Calculated properties

With PBEsol ΔSCF on r2SCAN+rVV10 geometries, we obtain for a surface Zr atom (bonded to 6 O, and to O of the adsorbate; 1.7 Å below the adsorbate-free surface's top heavy atom) beside intact adsorbed acetone on hydroxylated monoclinic ZrO2(-111), with 4.5 bridging OH per nm² (coverage 0.75 per nm²) (remark: its lab check passed, but had no case like this; its calibration, in a metal, may not carry over; a bond of the surface opens; less sure for a transition metal in a compound) an E_B(Zr 3d5/2) (adsorbate-free surface E_vac = 0, calibrated to one experimental line) of 185.66 eV.